{"formula": "w-AlN", "case": "arsenic-for-nitrogen substitution, charge +2, spin 1, about Cs symmetry, nucleus: N with 4 Al at 1.86 to 1.92 Å, 3.01 Å from the atom with the most spin, mean of 2 alike", "xc": "HSE06", "isotropic part of the nitrogen-14 hyperfine tensor [MHz]": 5.67, "dipolar hyperfine coupling T of ¹⁴N (A∥ = A_iso + 2T) [MHz]": 2.91, "¹⁴N quadrupole coupling constant e²qQ/h [MHz]": -0.41, "asymmetry of the EFG tensor": 0.77, "∫(ρ↑ − ρ↓) dV over the atom's Voronoi cell [electrons]": 0.107, "l = 0 projected spin population in the atom's PAW sphere [electrons]": 0.005}
{"formula": "the reaction AlH2* + CuCl* → AlH2Cl* + Cu* on Al-terminated θ-CuAl2(001)", "xc": "optB88-vdW//rev-vdW-DF2", "remark": "the same calculation in rev-vdW-DF2 missed its lab check; the saddle is only one stage's, and another may be higher; a lower minimum lies just before the saddle; DFT didn't follow the whole path", "activation energy Ea (reference: reactants adsorbed separately) [eV]": 0.34}
{"formula": "CO2 adsorbed on (110)-oriented, Al/Ni-terminated NiAl after prior adsorption of 8.5 CO per nm²", "case": "A = 0.94 nm²", "xc": "rev-vdW-DF2", "remark": "this method missed its lab check on clean surfaces; it binds differently on the clean surface", "ΔE_ads relative to the clean surface (positive = weaker adsorption) [eV]": 0.51}
{"formula": "α-cristobalite SiO2(101) with 4.9 single silanols per nm²", "case": "etch step (*O)3SiH + HF(g) + H2O(g) → (*O)3SiF + H2(g) + H2O(g) (HF replacing H, with H2O as the proton's relay), 1.63 nm² cell", "xc": "r2SCAN+rVV10", "vacuum-aligned highest occupied level of the product slab, free of gaseous products [eV]": -8.21, "slab LUMO energy vs. vacuum after reaction, with any gas-phase product removed [eV]": -1.53, "change in perpendicular dipole moment per cell from the starting surface to the end of the step (positive towards the vacuum, any evolved gas removed) [e Å]": -0.12}
{"formula": "surface decomposition of CH3C(CH)CH2* to CH3C(CH)CH* + H* on the Si termination of Mo3Si(110)", "xc": "rev-vdW-DF2", "remark": "not checked against measurements", "reaction energy for separately adsorbed reactants and products [eV]": 0.04}
{"formula": "aqueous-phase [In(C3H2O4)2(H2O)2]−", "case": "octahedral, singlet, ligand bound by 4 carboxyl O; ligand, in any protonation state: malonate", "xc": "B3LYP-D4/C-PCM with 12 explicit outer waters", "average In–O(carboxyl) bond length [angstrom]": 2.161, "average In–O distance to the coordinated water molecules [angstrom]": 2.196, "nHB donated to outer-shell waters": 4, "total number of HBs accepted from the outer solvating waters": 7}
{"formula": "reactant complex of the gas-phase reaction MoH2Cp2 + Si(OH)(NH2)3 → MoH(OSi(NH2)3)Cp2 + H2", "case": "singlet; second reactant: a molecular model of a silanol on nitride; surface modeled: silicon nitride", "xc": "ωB97X-D3(BJ)", "H–H distance (bond formed in the reaction) [angstrom]": 1.83, "bond order (Mayer) of the H-H bond created by the reaction": 0.05}
{"formula": "Cu2O(100) with 5.6 bridging OH/nm² (model of native copper oxide)", "case": "tetrakis(dimethylamido)hafnium adsorbed on a full inhibitor layer of acetylacetone (enol) (bound by Hacac + OH* → C5H7O2* + H2O; 2.8 per nm²), surface cell area 1.43 nm², p = 10 Pa", "xc": "transition-state theory on optB88-vdW//r2SCAN+rVV10", "remark": "not checked against measurements; with estimated vibrations", "log10 θ_mol,eq (fractional, non-reactive) at 250 °C": -8.4}
{"formula": "gaseous RuClBr3", "case": "name: tribromochlororuthenium", "xc": "ωB97M-V//ωB97X-D3(BJ)", "remark": "not checked against measurements", "vertical ionization potential [eV]": 9.41, "adiabatic IP [eV]": 9.38, "vertical first electron affinity [eV]": 3.16}
{"formula": "InGaZnO4 in the amorphous phase", "case": "Zn atom (neighbours O at 1.94, 1.96 and 2.07 Å; H at 1.62 Å; nearest metal Ga at 2.85 Å; 1.62 Å from the defect) at interstitial H (charge -1; as H on metal; nearest metals Zn at 1.6 Å, Ga at 1.8 Å, Ga at 2.7 Å, In at 3.1 Å and Ga at 3.3 Å)", "xc": "r2SCAN ΔSCF", "remark": "not checked against measurements; a learned potential made the glass; usually not the lowest form at this charge; without the cell's charged background, about 0.2 eV higher per unit of positive charge", "Zn 2p XPS binding energy shift vs. the mean over Zn atoms in the defect-free film [eV]": 0.19}
{"formula": "freestanding HfO2 membrane with (-111) faces and 6 cation layers, derived from the monoclinic P21/c polymorph", "case": "adsorbate-free, 1 Ba substituted for Hf and 1 O removed per 44 Å² cell, Ba at surface cation sites", "xc": "r2SCAN+rVV10", "remark": "not checked against measurements", "mean effective co-ordination number of barium": 4.9, "mean Ba bond distance [angstrom]": 2.577, "average Bader charge on the barium atoms [e]": 1.61, "minimum Ba–oxygen vacancy separation [angstrom]": 1.75, "mean change of the bond vectors well away from the dopants [angstrom]": 0.01}
{"formula": "cubic Y2O3", "case": "nitrogen-for-oxygen substitution, charge state -1, C1 symmetry", "xc": "r²SCAN", "interatomic distance d_N–Y from the defect N, averaged over 4 adjacent Y atoms [angstrom]": 2.238, "net spin magnetic moment [μ_B]": 0}
{"formula": "gas-phase dissociation AsHMe2 → AsHMe + CH3", "xc": "CCSD(T)//ωB97X-D3(BJ)", "remark": "not checked against measurements", "bond dissociation energy (BDE) at 0 K [eV]": 2.68}
{"formula": "SiMe2Cl2 adsorbed on Ru(0001), with a quarter layer of O in hcp hollows (2×2)", "case": "coverage 0.99 per nm², reacted: split into SiC2H6Cl (on O and Ru) and Cl (on Ru), 1 Si-Cl bond opened", "xc": "rev-vdW-DF2", "remark": "not checked against measurements; other products may be lower", "reactive adsorption energy relative to the gas-phase molecule (negative = exothermic) [eV]": -1.96}
{"formula": "P at the Σ13 (510)[001] symmetric tilt grain boundary in bcc Mo", "case": "interstitial, 1.32 solute atoms per nm²", "xc": "r2SCAN + Landauer transport", "remark": "this method missed its lab check on pure metals' clean boundaries; the functionals differ widely on the added resistance; may not be converged", "segregation-induced change in GB specific resistance [fΩ m²]": 0.027, "specific resistance (resistance × area) [fΩ m²]": 0.615, "1 − T̄ (T̄ = mean electron transmission probability) [%]": 43.1, "conductance per area from the Landauer formula [×10¹⁵ S/m²]": 0.7013}
{"formula": "CH4 on clean GaAs(110)", "case": "undissociated, 0.74 molecules/nm²", "xc": "r2SCAN+rVV10", "remark": "this method missed its lab check", "adsorption energy (negative if bound) [eV]": -0.19}
{"formula": "amorphous In-Ga-Zn oxide (In:Ga:Zn = 2:1:2)", "case": "Zn atom (bonded to 4 O; 2.69 Å from the defect) at an O vacancy holding two H (charge +2; as one H on metal and a hydroxyl; the missing O was bonded to 2 In and 2 Zn; nearest metals In at 2.2 Å, In at 2.6 Å, Zn at 2.7 Å, Zn at 3.0 Å and In at 3.8 Å)", "xc": "LAK on r2SCAN geometries", "remark": "such values missed their lab check; a learned potential made the glass; the structure isn't a minimum in HSE06; the sign means little, as η is near 1", "zinc-67 quadrupolar coupling C_Q [MHz]": -37.0}
{"formula": "ZrSiO4", "sg": "#141", "case": "lanthanum-for-zirconium substitution, charge-state-specific ground-state geometry", "xc": "HSE06", "remark": "not checked against measurements", "lowest principal value of the defect elastic dipole, q = -1, Fermi energy at the valence-band maximum (expansion positive) [eV]": 24.4, "elastic dipole P_mid (intermediate eigenvalue, positive for outward expansion of the crystal), charge -1, EF = VBM [eV]": 24.4, "largest eigenvalue of the defect force-dipole tensor at charge -1, with the Fermi level at the valence band edge (positive when the defect expands the lattice) [eV]": 26.2}
{"formula": "Rh", "sg": "#225", "case": "(354) slab, miscut from (111), without reconstruction", "xc": "LDA on rescaled PBEsol geometries", "remark": "not checked against measurements", "work function Φ [eV]": 5.27, "expt.": "Rh (fcc, Fm-3m): work function 4.75 eV (polycrystal)"}
{"formula": "BaMg4Ge3", "sg": "P4/mmm", "case": "r2SCAN structure", "xc": "PBEsol + Boltzmann transport with a constant relaxation time", "remark": "the same calculation in r2SCAN missed its lab check on Hall coefficients for a constant mean free path; the mean Hall coefficient's sign depends on the scattering that is assumed", "295 K ordinary Hall coeff. (low field, B along a, − for electrons, + for holes) [×10⁻¹⁰ m³/C]": -0.183, "normal Hall coefficient at 295 K in a weak magnetic field parallel to c (negative for n-type conduction) [×10⁻¹⁰ m³/C]": -12.5, "ordinary Hall effect (OHE) coefficient averaged over orientations at 295 K (weak field, negative for electrons) [×10⁻¹⁰ m³/C]": -4.28}
{"formula": "polar orthorhombic (Pca21) Hf0.5Zr0.5O2 with Sr on 6.25% of the cation sites and compensating vacancies on 3.12% of the O sites", "case": "stress-free, one quasi-random Hf15Zr15Sr2O62 cell, uniform polarization reversal with oxygen crossing the cation planes, through Pbcm", "xc": "LDA", "remark": "not checked against measurements", "polarisation switching barrier [meV per formula unit]": 130.6, "ΔE between final and initial polarization states, E_final − E_initial, with dopants kept on their original sites [meV per formula unit]": 0.4, "c-axis spontaneous polarization, half the polarization change on switching [μC/cm2]": 62.5}
{"formula": "surface-fluorinated monoclinic HfO2(-111) (F coverage: 18.3 atoms/nm²)", "case": "ligand transfer F* + AlCl(CH3)2 → Cl* + AlF(CH3)2, which hands Cl to a top Hf atom (originally bonded to 5 F and 3 O; already with 1 Cl in place of as many F), cell area 1.31 nm²", "xc": "HSE06-D3(BJ)//r2SCAN+rVV10", "remark": "not checked against measurements; the ligand ends on another atom; the starting surface has a lower form; the surface is metastable, as it has a lower form", "reaction energy at infinite separation of both reactants and products [eV]": -0.01, "energy change on desorption of the gaseous product [eV]": 0.90}
{"formula": "non-polar orthorhombic (Pbcn) HfO2 with Pb on 9.38% of the cation sites and compensating vacancies on 4.69% of the O sites", "case": "stress-free, one quasi-random Hf29Pb3O61 cell", "xc": "r2SCAN+rVV10", "mean Bader charge on Pb atoms [e]": 1.36, "mean Bader charge on Hf atoms [e]": 2.72, "mean Bader charge on O atoms [e]": -1.36}
{"formula": "gaseous B(OH)2", "case": "name: dihydroxoboron", "xc": "r2SCAN-D4//ωB97X-D3(BJ)", "remark": "not checked against measurements", "vertical ionization potential [eV]": 8.57, "adiabatic IP [eV]": 6.92, "vertical first electron affinity [eV]": 0.04, "EA (adiabatic) [eV]": 0.27, "first VDE of the corresponding monoanion [eV]": 0.55}
{"formula": "bare Si(100) slab with p(2×2) dimer buckling", "case": "C atom (bonded to 3 F and C; one of 2 alike) of intact adsorbed hexafluoroacetylacetone (enol), surface concentration Γ = 0.85 nm⁻²", "xc": "PBEsol ΔSCF on r2SCAN+rVV10 geometries", "remark": "not checked against measurements; less sure, as electrons probably drifted into a level that the hole pulls down", "C 1s photoelectron binding-energy shift ΔEb measured from the C of a free hexafluoroacetylacetone (Hhfac) molecule that is bonded to 3 F and C at heavy-atom distances of 1.32, 1.34, 1.35 and 1.54 Å [eV]": -1.59}
{"formula": "conversion of adsorbed WO2(CH3)Cl and adsorbed hydrogen into adsorbed WO2Cl and adsorbed CH4 on W(110)", "xc": "RPBE//rev-vdW-DF2", "remark": "the saddle is only one stage's, and another may be higher; DFT didn't follow the whole path", "activation energy Ea (reference: reactants adsorbed separately) [eV]": 1.67}
{"formula": "monolayer WSe2", "xc": "r2SCAN+rVV10", "remark": "a thin slab's edges, which may be those of its other face", "valence band maximum relative to the vacuum level [eV]": -5.35, "conduction band minimum relative to the vacuum level [eV]": -3.64}
{"formula": "Si32P4O74 model of phosphosilicate glass with one phosphorus atom per eight silicon atoms", "case": "one HCl molecule, lowest-energy site in one cell, centered 3.06 Å from the nearest atom of the pristine glass, shortest contact H–O 1.86 Å", "xc": "PBE0-D3(BJ) on r2SCAN+rVV10 geometries", "remark": "not checked against measurements; the glass is a bond-switching model; for the intact gas, which may also react with the glass", "E(host + dissolved gas) − E(host) − E(free gas) [eV]": -0.41}
{"formula": "amorphous WO3 surface bearing 4.1 OH groups per square nanometer, a model of the native oxide on W metal", "case": "reaction O-H* + Ru(dmpd)2 → O-Ru(dmpd)* + Hdmpd (Ru(dmpd)2 = bis(2,4-dimethylpentadienyl)ruthenium), surface cell area 1.46 nm², p = 10 Pa", "xc": "transition-state theory on HSE06-D3(BJ)//r2SCAN+rVV10", "remark": "r2SCAN+rVV10 missed its lab check on sticking probabilities; a lower path may exist; one patch of a glass that a learned potential made; the saddle may be that of another motion", "log10(net TOF / s⁻¹) at 150 °C, without competing reactions": 4.2, "log10(net TOF / s⁻¹) at 250 °C, without competing reactions": 4.1, "log10(net TOF / s⁻¹) at 350 °C, without competing reactions": 4.1, "log10(net TOF / s⁻¹) at 450 °C, without competing reactions": 4.1}
{"formula": "amorphous Ga-Zn oxide (Ga:Zn = 1:2)", "case": "Zn atom (neighbours O at 1.92, 1.97 and 1.98 Å; nearest metal Ga at 2.86 Å; 1.73 Å from the defect) at an O vacancy (charge +1; the missing O was bonded to 2 Ga and 2 Zn; nearest metals Zn at 1.7 Å, Ga at 1.8 Å, Ga at 2.2 Å, Zn at 2.9 Å and Ga at 3.6 Å)", "xc": "LAK on r2SCAN geometries", "remark": "not checked against measurements; a learned potential made the glass; the isotropic part lacks core polarization; this form is never the stable one in HSE06", "⁶⁷Zn Fermi contact coupling constant [MHz]": 107, "smallest-magnitude principal component of the zinc-67 hyperfine interaction [MHz]": 96.0, "zinc-67 principal hyperfine parameter A of intermediate magnitude [MHz]": 101, "⁶⁷Zn hyperfine principal value (largest in magnitude) [MHz]": 124}
{"formula": "a free-standing (100) film of 8 cation layers cut from tetragonal (P42/nmc) Hf0.5Zr0.5O2", "case": "indexed on a 3.6 × 3.6 × 5.2 Å cell, Hf and Zr in alternate planes, with 1 × (O replaced by 2 F) on each face per 37 Å² cell", "xc": "r2SCAN+rVV10", "remark": "not checked against measurements; it may have no barrier to the lower form; only metastable; the k-mesh can miss a band edge", "IP (average of both sides) [eV]": 8.26, "mean electron affinity of the two faces [eV]": 3.64, "calculated energy band gap (counting any surface states) [eV]": 4.62}
{"formula": "rupture of the silicon-silicon bond in SiH(OSiH3)2-SiH3 (a molecular model of native oxide on Si) on attack by the HF2⁻ ion in water", "case": "with 3 extra explicit water molecules and 1 M etchant, via an associative route", "xc": "ωB97M-V/SMD//B3LYP-D4", "remark": "this method missed its lab check; rough, as its top isn't a saddle", "gas-phase electronic term ΔE‡_gas of the Gibbs energy of activation at 25 °C [kJ mol⁻¹]": -7.8, "contribution of implicit solvation to the free energy of activation at 25 °C [kJ mol⁻¹]": 2.8, "zero-point energy contribution to the Gibbs free energy of activation at 25 °C [kJ mol⁻¹]": 3.4, "thermal enthalpy term in the activation free energy at 25 °C [kJ mol⁻¹]": -0.8, "-TΔS term in the Gibbs free energy barrier at 25 °C [kJ mol⁻¹]": 57.2}